Q: What does DFT-LDA give for ThPt2Ge2 [No. 129] (biaxially strained by +2% in the (001) plane)?
A: The electronic density of states near the Fermi level (within about 0.2 eV) is 0.438 states/eV per atom.

Task: estimate the r²SCAN+rVV10 result for NbS2 [No. 166].
Answer: electronic density of states near the Fermi level (within about 0.2 eV) 0.595 states/eV per atom and Fermi velocity averaged over the Fermi surface 4.504 10⁵ m/s

Task: estimate the DFT (PBEsol) result for SiSn [No. 225].
Answer: electronic density of states near the Fermi level (within about 0.2 eV) 0.518 states/eV per atom, Fermi velocity averaged over the Fermi surface 12.91 10⁵ m/s and total energy with respect to the P3m1 structure 111.1 meV atom⁻¹

Q: What does DFT (PBEsol) give for AgCuAl3 [P2/m]?
A: The electronic density of states near the Fermi level (within about 0.2 eV) is 0.275 states/eV per atom.

Q: What does DFT-LDA give for CdGa2As2 [No. 65] (remark: doubtful)?
A: The electronic density of states near the Fermi level (within about 0.2 eV) is 0.389 states/eV per atom.

Q: What does DFT (PBEsol) give for Ti2CuAl [No. 123] (sheared by +5.4% between the [001] and [110] axes)?
A: The electronic density of states near the Fermi level (within about 0.2 eV) is 0.982 states/eV per atom, the E_strained − E_unstrained is 14.01 meV atom⁻¹ and the tangential stress is 5.557 GPa.

Q: What does DFT (PBE) give for hcp Pd (remark: doubtful: the average over energy may be far from the value at the Fermi level itself, and can even change the other way)?
A: The electronic density of states near the Fermi level (within about 0.2 eV) is 2.394 states/eV per atom.

Q: What does DFT (PBEsol) give for a sheet of SnCuO2 (-1.6% uniaxial strain along a shortest lattice vector) (remark: doubtful)?
A: The electronic density of states near the Fermi level (within about 0.2 eV) is 0.240 states/eV per atom.

Task: estimate the DFT (PBEsol) result for Hf4CN3 [No. 166] (+2% [0001] uniaxial strain).
Answer: electronic density of states near the Fermi level (within about 0.2 eV) 0.271 states/eV per atom, E_strained − E_unstrained 5.355 meV atom⁻¹ and uniaxial stress (tension positive) 7.517 GPa

Q: What does DFT (PBE) give for VMoO2 [No. 164] (remark: doubtful)?
A: The electronic density of states near the Fermi level (within about 0.2 eV) is 0.582 states/eV per atom and the Fermi velocity averaged over the Fermi surface is 5.605 10⁵ m/s.

Q: What does DFT (r2SCAN) give for AuIn2Sn2Sb [No. 160]?
A: The electronic density of states near the Fermi level (within about 0.2 eV) is 0.390 states/eV per atom.

Q: What does DFT (PBEsol) give for Heusler MnPd2Ge (+3% biaxial strain parallel to (001), zero out-of-plane strain)?
A: The electronic density of states near the Fermi level (within about 0.2 eV) is 0.544 states/eV per atom, the Fermi velocity averaged over the Fermi surface is 5.393 10⁵ m/s, the spin polarization near the Fermi level is -2.61 %, the max. atomic spin moment m_s is 3.866 Bohr magnetons, the E_strained − E_unstrained is 23.40 meV atom⁻¹ and the direction-averaged in-plane stress σ_ip (positive for tension) is 8.292 GPa.

Q: What does DFT (PBEsol) give for TaVC2 [No. 166]?
A: The electronic density of states near the Fermi level (within about 0.2 eV) is 0.406 states/eV per atom, the Fermi velocity averaged over the Fermi surface is 4.937 10⁵ m/s, the isotropically averaged Drude plasma energy is 5.372 eV, the basal-plane Drude plasma energy ħω_p is 5.601 eV, the free-carrier plasma energy in the c direction is 4.882 eV and the bulk resistivity × MFP, directional mean is 9.341 10⁻¹⁶ Ω m².

Q: What does DFT (r2SCAN) give for PbSi3C2Ge2 [No. 6]?
A: The electronic density of states near the Fermi level (within about 0.2 eV) is 0.028 states/eV per atom.

Task: estimate the SCAN result for AgIn [No. 156] (remark: doubtful: the k-mesh, or the interpolation on it, may be too coarse).
Answer: electronic density of states near the Fermi level (within about 0.2 eV) 0.318 states/eV per atom

Task: estimate the DFT (PBE) result for W2MoC2Si [No. 38] (sheared by +4.5% between the [001] and [010] axes).
Answer: electronic density of states near the Fermi level (within about 0.2 eV) 0.433 states/eV per atom, E_strained − E_unstrained 4.468 meV atom⁻¹ and tangential stress 2.749 GPa